DFT results

r²SCAN+rVV10//rev-vdW-DF2 gives CH3CH2O on Ru(0001) precovered with C7H11 (2,4-dimethylpentadienyl) at 1.3 per nm² (1.59 nm² cell, dmpd: 2,4-dimethylpentadienyl) (remark: the same calculation in rev-vdW-DF2 missed its lab check on clean surfaces) a formation energy relative to CH4(g), H2O(g) and H2(g) of 0.91 eV.
r²SCAN+rVV10//rev-vdW-DF2 gives Ir(PF3)4 on O-precovered Ir(111) (5.0 O/nm²) (1.61 nm² of surface per periodic cell) (remark: the same calculation in rev-vdW-DF2 missed its lab check on clean surfaces; a pose with a barely broken bond is lower; an adsorbed state may be short-lived) a reaction energy to form it from solid iridium and gaseous HF, PH3 and H2 of -9.81 eV and a ΔΔE_ads vs. clean surface (positive = weaker binding) of 1.05 eV.
rev-vdW-DF2 predicts that cyclo-C(O)CCHCHCHCCHCH_ads at the Rh(100) surface (remark: this method missed its lab check) has a formation energy relative to H2O(g), CH4(g) and H2(g) of 8.14 eV.